DFT results

| compound | space group | method | intensity reflection coefficient at 450 nm [%] | intensity reflection coefficient at 550 nm [%] | intensity reflection coefficient at 633 nm [%] | intensity reflection coefficient at 650 nm [%] |
|---|---|---|---|---|---|---|
| PtRu | P4/nmm | DFT (r2SCAN) | 74 | 78 | 81 | 81 |
| YNi2Ge | Pnma | DFT (r2SCAN) | 46 | 56 | 58 | 58 |
| Ru5NiV4 | P4/mmm | DFT (r2SCAN) | 66 | 63 | 62 | 62 |
| BaC8 | P6/mmm | DFT (r2SCAN) | 44 | 58 | 62 | 63 |
| MgNiGe | I4/mmm | DFT (r2SCAN) | 44 | 52 | 50 | 51 |
| La5Ge2C2 | Pbam | DFT (r2SCAN) | 48 | 50 | 49 | 49 |
| Zn3Pt12Nb | P4/mmm | DFT (r2SCAN) | 60 | 65 | 66 | 66 |
| Pd4Ag3Bi | I4/mmm | DFT (r2SCAN) | 57 | 57 | 60 | 61 |
| Cu2TlS2 | I4/mmm | DFT (r2SCAN) | 24 | 34 | 27 | 25 |
| Ca2Pd9Bi | P4/mmm | DFT (r2SCAN) | 55 | 55 | 54 | 55 |
| Mo4VTi | P4/mmm | DFT (r2SCAN) | 57 | 61 | 59 | 60 |
| Ga2Zn4Ba3 | C2/m | DFT (r2SCAN) | 36 | 51 | 61 | 62 |
| AgBa | Pm-3m | DFT (r2SCAN) | 51 | 35 | 22 | 22 |
| YZrB4 | P6/mmm | DFT (r2SCAN) | 44 | 43 | 39 | 38 |
| Ga3Cu2NiZrHf2 | Amm2 | DFT (r2SCAN) | 52 | 50 | 53 | 54 |
| Sn4Pt3IrBa2 | P-4m2 | DFT (r2SCAN) | 45 | 55 | 62 | 63 |